A (110)-oriented surface of CsGaS2-mC16 was studied in r2SCAN meta-GGA, where its surface energy per unit area equals 0.13 J/m^2.